| formula | case | method | remark | result |
|---|---|---|---|---|
| gaseous SiH2(iBu)⁻ | singlet, anion of: dihydrido(isobutyl)silicon | ωB97X-D3(BJ) | - | energy of zero-point vibrations 3.697 eV |
| adsorbate-free Ru (0001) facet | C atom (in C4O4W; bonded to O and W; one of 2 alike) of the adsorbed product of the step W(CO)5* → W(CO)4* + CO* (earlier: W(CO)6 dissociates at its bond to CO), surface concentration Γ = 0.99 nm⁻² | RPBE ΔSCF on r2SCAN+rVV10 geometries | its lab check passed, but had no case like this; the product may have lower forms | C 1s binding energy (referenced to the Fermi level, calibrated to one measured line) 285.56 eV |
| an isolated pair of neutral Be and N atoms | lowest electronic state found, head-on collision, by centre-of-mass energy | scalar-relativistic CCSD(T) | not checked against measurements | turning-point distance for a collision energy of 1 eV 1.166 Å; turning-point distance for a collision energy of 3 eV 1.072 Å; turning-point distance for a collision energy of 10 eV 0.924 Å; turning-point distance for a collision energy of 30 eV 0.738 Å; turning-point distance for a collision energy of 100 eV 0.4751 Å; turning-point distance for a collision energy of 300 eV 0.3053 Å |
| a shorted capacitor of polar (Pca21) HfO2 (001) between O-ended IrO2(100) electrodes | 8 cation planes thick, rutile IrO2 strained to fit the film, abrupt single-domain model, polarization counted from cubic fluorite, planes counted from the interface that the polarization points away from | r2SCAN+rVV10 | not checked against measurements; the electrode is strained by up to 5.1%; the film became distorted at an interface | polar cation–anion off-centring along the film normal in cation layer 2 0.12 Å; polar cation–anion off-centring along the film normal in cation layer 3 0.19 Å; polar cation–anion off-centring along the film normal in cation layer 4 0.20 Å; polar cation–anion off-centring along the film normal in cation layer 5 0.20 Å; polar cation–anion off-centring along the film normal in cation layer 6 0.19 Å; polar cation–anion off-centring along the film normal in cation layer 7 0.18 Å |
| amorphous Al2O3 surface with an OH density of 7.2 nm⁻² | reaction OH* + BuNH2 → C4H10N* + H2O (BuNH2 = butylamine), surface cell area 1.11 nm² | HSE06-D3(BJ)//r2SCAN+rVV10 | not checked against measurements; one patch of a glass that a learned potential made; the slab has a lower form | energy of the adsorbed products relative to the separated reactants -0.36 eV; overall energy change of reaction from isolated reactants to isolated products 0.39 eV; E(separated products) − E(separated reactants), with the surface annealed 0.21 eV; byproduct desorption energy, E_des 0.75 eV |
| amorphous In2O3 | O atom (neighbours In at 2.12 Å (which has 5 O), In at 2.13 Å (5 O), In at 2.19 Å (6 O), In at 2.26 Å (6 O)), defect-free, quenched sample 4, 1 eV broadening, energy scale calibrated to ZnO's measured peak | r2SCAN with a full core hole | such values missed their lab check; a learned potential made the glass | leading-edge position of the O K-edge XAS at σ_abs = 0.25 Mb 531.82 eV; intensity-weighted mean energy of the O K-edge absorption (528–548 eV) 538.14 eV; O K-edge XANES peak energy (peak 1 of 3) 533.5 eV; position of the 2nd of 3 oxygen K-edge absorption peaks 538.2 eV; hν at O K-edge XAS peak 3 of 3 546.0 eV |
| the gas-phase dissociative ionization e⁻ + Hf(CF3)(OMe)3 → Hf(OMe)3⁺ + CF3 + 2 e⁻ | - | r2SCAN-D4//ωB97X-D3(BJ) | not checked against measurements | 0 K thermochemical threshold energy 9.27 eV |
| excess Ni atom in non-crystalline CaMgSi2O6 | 0 charge state, average over supercells | r²SCAN | not checked against measurements; a learned potential made the glass | migration energy barrier to a distance of 10 Å, referenced to the lowest site 2.04 eV |
| gas-phase dissociative ionization e⁻ + GaMe2(dmae) → GaMe(dmae) + CH3⁺ + 2 e⁻ | dmae: 2-dimethylaminoethoxo | r2SCAN-D4//ωB97X-D3(BJ) | not checked against measurements | 0 K thermochemical threshold energy 13.17 eV |
| HfO2 film on the Ge(001) substrate | Hf atom (bonded to 7 O at 2.03 to 2.20 Å; 5.4 Å into the amorphous HfO2 from the interface) in a stack | HSE | one small model of the interface | ground-state Hf partial charge from intrinsic atomic orbitals 1.51 e |
| the gas-phase dissociative electron attachment e⁻ + BiMe → Bi + CH3⁻ | - | CCSD(T)//ωB97X-D3(BJ) | not checked against measurements | 0 K thermochemical threshold energy 1.60 eV |
| isolated neutral Ge–In atom pair | lowest-lying state found, central collision (b = 0), energy in the centre-of-mass frame | scalar-relativistic ωB97M-V | not checked against measurements | turning-point distance for a collision energy of 1000 eV 0.642 Å |